With DFT (PBE), we obtain for Y2Sc2InN5 (space group C2/m) an electron effective mass of 0.36 m_e.
With DFT (PBE), we obtain for ScAl<sub>2</sub>GaO<sub>6</sub> (space group R3) an electron effective mass of 0.48 m_e.
Calculations on Mg4TeSSe2 (space group I-42m) with DFT (PBEsol) yield an electron effective mass of 0.20 m_e.
Calculations on GeSn<sub>2</sub>Si<sub>3</sub>N<sub>8</sub> (space group Pm) with DFT (PBEsol) yield an electron effective mass of 0.33 m_e.
With WC, we obtain for Sn2Si3Ge5 (space group C2) (remark: doubtful) an electron effective mass of 0.12 m_e.
Calculations on ScIn<sub>2</sub>AlGa<sub>2</sub>N<sub>6</sub> (space group Cm) with PW91 yield an electron effective mass of 0.17 m_e.
Calculations on SrMgC2O6 (space group Pmc21) with TPSS yield an electron effective mass of 2.01 m_e.
With PBE+D3(BJ), we obtain for a freestanding sheet of β-GaS (3 monolayers) an electron effective mass of 0.51 m_e.
Calculations on SnGeSi<sub>2</sub>O<sub>8</sub> (space group P-1) with WC yield an electron effective mass of 0.32 m_e.
Calculations on Al₂GaInSc₈N₁₂ (space group P1̄, #2) with DFT-LDA (remark: doubtful) yield an electron effective mass of 0.39 m_e.
With DFT (PBE), we obtain for Cs<sub>2</sub>Au<sub>2</sub>I<sub>3</sub>Br<sub>3</sub> (space group Fmm2) an electron effective mass of 0.22 m_e.
Calculations on Y<sub>3</sub>LuO<sub>6</sub> (space group Cm) with DFT (PBE) yield an electron effective mass of 0.83 m_e.
Calculations on a freestanding sheet of YCl<sub>3</sub> (space group C2/m) (1-layer-thick film) with vdW-DF-cx yield an electron effective mass of 1.76 m_e.
Calculations on MgBe5B4O12 (space group P2/m) with DFT (PBEsol) (remark: doubtful) yield an electron effective mass of 1.52 m_e.
Calculations on Pt<sub>2</sub>GeCO<sub>2</sub> (space group Pc) with DFT (PBEsol) yield an electron effective mass of 0.40 m_e.
Calculations on LiSc<sub>2</sub>NbO<sub>6</sub> (space group Pm) with DFT (PBE) (remark: doubtful) yield an electron effective mass of 2.33 m_e.
Calculations on HgSc₃NaSb₃As (space group R3m, #160) with DFT (PBE) (remark: doubtful: the gap is so narrow that the bands may be inverted) yield an electron effective mass of 0.13 m_e.
With DFT (PBEsol), we obtain for Al<sub>5</sub>GaN<sub>6</sub> (space group P31m) an electron effective mass of 0.29 m_e.
With r2SCAN meta-GGA, we obtain for NaLiTa<sub>2</sub>O<sub>6</sub> (space group R3) (remark: doubtful) an electron effective mass of 2.47 m_e.
Calculations on InP with DFT (PBEsol) yield an electron effective mass of 0.05 m_e. In experiments on it, the electron mass is 0.077 m_e (zincblende, 300 K).
With DFT (PBEsol), we obtain for Li<sub>4</sub>AgCl<sub>5</sub> (space group I4/mmm) an electron effective mass of 0.50 m_e.
With DFT (PBE), we obtain for matlockite-type BaFCl an electron effective mass of 0.58 m_e.
With DFT (PBEsol), we obtain for InGa<sub>2</sub>AlO<sub>6</sub> (space group Cm) an electron effective mass of 0.26 m_e.
With vdW-DF-cx, we obtain for a freestanding sheet of In<sub>6</sub>Se<sub>5</sub>S (space group Cm) (1-layer-thick film) an electron effective mass of 0.19 m_e.